Calculated properties

According to vdW-DF2, the (10-11) surface of CaZn2P2 in P-3m1, #164 (thickness t = 6.1 Å) has an electron affinity χ of 4.00 eV. According to PET-OMat-S (machine-learned potential), neutral Pd on the Ti site in Ti2PdSi2 in P4/mbm, #127 (30-atom supercell, referenced to the pure elements) has a formation energy E_f of 0.97 eV. According to PBEsol+DMFT, the (110) surface of Fe5Co4Pd in P4/m, #83 (thickness t = 9.0 Å) has a largest screened d-shell local moment in the paramagnetic phase of 2.876 Bohr magnetons and a maximum instantaneous local moment of a d shell of 2.968 Bohr magnetons. At the r2SCAN level, Ga substituting for B in Ta2FeB2 in P4/mbm, #127 (1-in-12 replacement) shows a lattice parameter along the a axis of 5.958 Å, a lattice constant c of 3.267 Å, an average distance from the dopant atom to the nearest neighboring atom of 2.062 Å and a relative change in mean atomic volume of 3.095 %. According to r²SCAN+rVV10, a neutral vacancy on the O sublattice (next to 1 Mn and 2 Pd) in MnPdO4 in C2/m, #12 (supercell size: 36 atoms) (remark: not the ground state) has a net spin magnetic moment per cell of 18 Bohr magnetons and a maximum atom-resolved spin moment of 2.737 Bohr magnetons. At the rMS-RPBEl level, TaRu in C2/c, #15 shows a DOS within ~0.4 eV of EF of 0.683 states/eV per atom. At the rVV10 level, Co substituting for Te in InSiTe3 in P-31m, #162 (1-in-18 replacement) shows a net spin magnetic moment per cell of 1.002 Bohr magnetons and a maximum atom-resolved spin moment of 1.099 Bohr magnetons. According to r2SCAN, a neutral vacancy on the Li sublattice (site 3 of 3) in Li3CuCl4 in R3m, #160 (supercell size: 32 atoms) has an average outward breathing displacement of the defect's nearest neighbours of 0.031 Å and a largest host-atom relaxation distance of 0.119 Å. At the MACE-MPA-0 (machine-learned potential) level, MoW5Ir4Ni2 in Cm, #8 shows a cell volume per atom of 14.5 Å³/atom. According to LDA, a neutral interstitial H atom in 211 MAX phase Ta2AlC (32-atom supercell, referenced to the pure elements) (remark: doubtful: it includes the strain energy of another functional's geometry) has a formation energy E_f of 0.05 eV. According to LDA, the (100) surface of ZrTiCu in P4/nmm (6.1 Å film) has a DOS within ~0.2 eV of EF of 1.449 states/eV per atom. According to PET-OMAD-S+D3(BJ) (machine-learned potential), wurtz-stannite Ag2CdSiS4 has a G_Hill of 16.21 GPa, a Young's modulus (Voigt–Reuss–Hill average) of 45.05 GPa, a Hill-averaged Poisson ratio of 0.390, a longitudinal sound velocity vl (polycrystalline) of 4.302 km/s, a polycrystalline shear wave velocity of 1.830 km/s and a θD^el of 224.0 K. At the mTASK level, TaMoIr3Co3 in Amm2, #38 (remark: doubtful: the cells may be in different spin or electronic states, so their differences needn't come from the stated change) shows a DOS within ~0.4 eV of EF of 0.673 states/eV per atom. According to HSE06, a thin film exposing the (100) face of TiPd2Sn (approximately 8 Å in thickness, {110}-oriented in the parent tetragonal frame, platinum in place of the outermost palladium) has a DOS within ~0.2 eV of EF of 0.654 states/eV per atom. At the vdW-DF-C09 level, Ir substituting for Co (site 1 of 3) in Rh2Co5 in R-3m (20% Ir) shows a DOS within ~0.4 eV of EF of 1.320 states/eV per atom, a spin polarization ratio near the Fermi energy of -23.06 %, a net spin magnetic moment per cell of 7.135 Bohr magnetons and a maximum atom-resolved spin moment of 1.712 Bohr magnetons. According to PBEsol, a neutral Te vacancy (site 1 of 2) in Sc6Te3SeS2 in C2/m (36-atom cell, from the pure elements) has a formation energy E_f of 3.21 eV.